Computed values

Calculations on the titanium–aluminum complex (Ti_{Hf}–Al_{Hf}) in HZO in Pc, monoclinic (polar orthorhombic phase, Hf and Zr in alternate (001) planes, charge -2, spin 1/2, about C1 symmetry, nucleus: O with 1 Ti at 1.98 Å and 2 Zr at 2.04 to 2.16 Å, 1.98 Å from the atom with the most spin) with HSE06 yield a p contribution to the site's PAW-sphere spin magnetisation of -0.009 electrons. Calculations on the hydrogen–aluminum complex (Hᵢ–Al_{Hf}) in o-hafnia in Pca2₁, orthorhombic (charge -1, spin 1/2, about C1 symmetry, nucleus: O with 1 H at 0.98 Å, 1 Al at 1.95 Å and 2 Hf at 2.37 to 2.40 Å, 2.37 Å from the atom with the most spin) with HSE06 (remark: this charge is never the stable one; the electron may be partly the host's own) yield a p contribution to the site's PAW-sphere spin magnetisation of 0.003 electrons. With HSE06, we obtain for vanadium at the zirconium position in baddeleyite (zirconium dioxide) (charge +2, spin 1/2, about C1 symmetry, nucleus: O with 1 V at 1.71 Å and 2 Zr at 2.28 to 2.45 Å, 2.6 Å from the atom with the most spin) (remark: a lower, rearranged state exists) a p contribution to the site's PAW-sphere spin magnetisation of 0.021 electrons. With HSE06, we obtain for the sulfur–beryllium complex (S_{O}–Be_{Ga}) in beta-gallium(III) oxide (charge 0, spin 1/2, on the Ga site with 4 O at a mean 1.84 Å and the O site with 3 Ga at a mean 1.91 Å, about Cs symmetry, nucleus: Be with 3 O at 1.61 to 1.62 Å and 1 S at 2.17 Å, part of the defect, 2.17 Å from the atom with the most spin) (remark: this charge is never the stable one) a p contribution to the site's PAW-sphere spin magnetisation of -0.001 electrons. With HSE06, we obtain for magnesium at the aluminum position (Mg_{Al}) in theta-aluminum oxide (charge 0, spin 1/2, on the Al site with 6 O at a mean 1.93 Å, about C1 symmetry, nucleus: O with 3 Al at 1.76 to 1.90 Å, 2.94 Å from the atom with the most spin) (remark: HSE06, which gave the structure, may spread the hole too far) a p contribution to the site's PAW-sphere spin magnetisation of 0.033 electrons. With HSE06, we obtain for the nitrogen–germanium complex (Nᵢ–Ge_{Al}) in wurtzite aluminum nitride (charge -1, spin 1/2, about Cs symmetry, nucleus: N with 3 Al at 1.87 to 1.89 Å and 1 Ge at 1.96 Å, 1.96 Å from the atom with the most spin, mean of 2 alike) (remark: this charge is never the stable one) a p contribution to the site's PAW-sphere spin magnetisation of 0.078 electrons. With HSE06, we obtain for Rh on Ga's site in wurtzite GaN in P63mc (charge 0, spin 1, about C3v symmetry, nucleus: N with 3 Ga at 1.92 to 1.95 Å and 1 Rh at 2.07 Å, 2.07 Å from the atom with the most spin, mean of 3 alike) a p contribution to the site's PAW-sphere spin magnetisation of 0.111 electrons.